Calculated properties

According to DD-r²SCANH, monoclinic B2S2O9 in C2, #5 has a DD-r²SCANH E_g(min. direct) − E_g(fundamental) of 0.31 eV.
At the DD-r²SCANH with spin-orbit coupling level, rhombohedral ScInF6 in R-3, #148 shows a DD-r²SCANH E_g(min. direct) − E_g(fundamental) of 0.00 eV.